Calculated properties

formula & case & theory & remark & result \\
\hline
polar orthorhombic HfO2 containing Zr on 50% of the cation sites in a planar arrangement, adjacent cation planes normal to the a axis being filled in turn & no applied stress, Hf16Zr16O64 model cell, single-domain crystal, axis convention: 1 the longest axis, 3 parallel to P on the fluorite-referenced branch & DFT-PBEsol & not checked against measurements & d33 -2.3 pm/V; d31 -2.4 pm/V; d32 -2.4 pm/V; d15 -2.7 pm/V; d24 8.4 pm/V; effective piezoelectric coefficient d33,f of a clamped film along c -3.85 pm/V \\
beryllium- and zirconium-codoped wurtzite AlN, with 12.5% and 12.5% of cation sites occupied, respectively & zero stress, one Al36Be6Zr6N48 special quasirandom structure (SQS), single-domain & DFT-PBEsol & the same calculation in r2SCAN+rVV10 missed its lab check; linear only in small strains; functionals disagree widely & d33 14.4 pm/V; effective piezoelectric coefficient d33,f of a clamped film along c 9.16 pm/V \\
wurtzite-type Al0.67Sc0.33N doped with zinc on 4.17% of the cation sites and oxygen on 4.17% of the anion sites & zero stress, one Al30Sc16Zn2N46O2 special quasirandom structure (SQS), single-domain & DFT (LDA) & the same calculation in r2SCAN+rVV10 missed its lab check & d33 41.8 pm/V; d31 -14.2 pm/V; d15 -2.5 pm/V; effective piezoelectric coefficient d33,f of a clamped film along c 18.93 pm/V \\
wurtzite Al0.75Sc0.25N containing 8.33 at.% gadolinium relative to total cations & zero stress, one Al32Sc12Gd4N48 special quasirandom structure (SQS), single-domain & DFT-r2SCAN & the same calculation in r2SCAN+rVV10 missed its lab check & d33 16.6 pm/V; d31 -6.4 pm/V; d15 -3.3 pm/V; effective piezoelectric coefficient d33,f of a clamped film along c 9.74 pm/V \\